formula, case, theory, remark, result
"trimethylsilylated α-cristobalite SiO2(101) (2.4 OSiMe3/nm², 2.4 OH/nm²)", "In atom (bonded to 3 Cl, and to O of the surface) of intact adsorbed InCl3, surface concentration Γ = 0.61 nm⁻²", r2SCAN ΔSCF on r2SCAN+rVV10 geometries, "its lab check passed, but had no case like this; one of several forms of this termination; its calibration, in a metal, may not carry over", BE(In 3d5/2) relative to E_vac of the surface prior to adsorption (single-line experimental calibration) 451.10 eV
bare In0.5Ga0.5As(110), "surface In atom (bonded to 3 As, and to Cl of the adsorbate; 0.5 Å below the adsorbate-free surface's top heavy atom) beside intact adsorbed HfCl4, coverage 0.69 per nm²", HSE06 ΔSCF on r2SCAN+rVV10 geometries, "its lab check passed, but had no case like this; the alloy is an ordered stand-in; its calibration, in a metal, may not carry over", BE(In 3d5/2) relative to E_vac of the surface prior to adsorption (single-line experimental calibration) 449.26 eV
"In2O3(111) (bixbyite, fluorinated, bridging F at 3.4 nm⁻²)", "surface In atom (bonded to 4 O, and to F of the adsorbate; 1.2 Å below the adsorbate-free surface's top heavy atom) beside reacted MoF6 (split into F5MoO (with O from the slab, on In) and F (on In)), surface concentration Γ = 0.56 nm⁻²", PBEsol ΔSCF on r2SCAN+rVV10 geometries, "its lab check passed, but had no case like this; its calibration, in a metal, may not carry over; other products may be lower", BE(In 3d5/2) relative to E_vac of the surface prior to adsorption (single-line experimental calibration) 450.14 eV
amorphous HfO2 with 6.7 F atoms/nm², "In atom (bonded to 3 C, and to O of the surface) of intact adsorbed InMe3, surface concentration Γ = 0.84 nm⁻²", r2SCAN ΔSCF on r2SCAN+rVV10 geometries, "its lab check passed, but had no case like this; one small patch, and a learned potential made the glass; the surface is metastable, as it has a lower form; its calibration, in a metal, may not carry over", BE(In 3d5/2) relative to E_vac of the surface prior to adsorption (single-line experimental calibration) 449.98 eV
bare Cu(100), "In atom (in CH3In; bonded to C, and to 4 Cu of the surface) of reacted InMe3 (split into CH3In (on Cu) and 2 × CH3 (on Cu)), coverage 0.99 per nm²", PBEsol ΔSCF on r2SCAN+rVV10 geometries, "its lab check passed, but had no case like this; its calibration, in a metal, may not carry over; other products may be lower", "In 3d5/2 binding energy (referenced to the Fermi level, calibrated to one measured line) 444.15 eV"
"CoSi2(111) without adsorbates, its outer trilayer consisting of one Co plane between two Si planes", "In atom (in CH3In; bonded to C, and to 3 Si and 3 Co of the surface) of reacted InMe3 (split into CH3In (on Co and Si), CH3 (on Co and Si) and CH3 (on Si)), surface concentration Γ = 0.91 nm⁻²", RPBE ΔSCF on r2SCAN+rVV10 geometries, "its lab check passed, but had no case like this; its calibration, in a metal, may not carry over; other products may be lower", "In 3d5/2 binding energy (referenced to the Fermi level, calibrated to one measured line) 443.95 eV"